First-principles data

r2SCAN+U predicts that the (10-2) surface of Cu2CoB2O6 in P21/c (ending in O over O and Cu2CoBO2) has a calculated electronic band gap of the surface of 0.84 eV.
hybrid DFT (HSE06) predicts that the (100) RhSSb surface in P213 (SbS termination above Rh, from the bulk band edges) has a valence band maximum below the vacuum level of 5.7 eV.